Computed values

crystal	space group	system	method	remark	E_surf [J/m²]
BeCdSn₂As₄(1 0 0) slab	I4̄	11.6 Å film	DFT-HSE06	-	0.7
Mg4IrCu	P4/mmm	(101) surface, 9.1 Å film	PET-OMat-S (machine-learned potential)	-	1.1
ZrTiNb₂N₄(112̄0) slab	P3m1	4.5 Å film	MS-B86bl	doubtful: it includes the strain energy of another functional's geometry	2.4
Al3B2As5	Imm2	(100) surface, 5.6 Å film	DFT-PBEsol	-	0.9